First-principles data

orthorhombic Ga3NP2 (Imm2, No. 44), (010)-oriented surface, 10.9 Å film
functional: PBEsol+D3(BJ)
ionization potential: 5.17 eV